First-principles data

crystal & space group & theory & heat of formation [eV per atom] \\
\hline
SrCuIn$_{5}$ & No. 123 & r2SCAN & -0.24 \\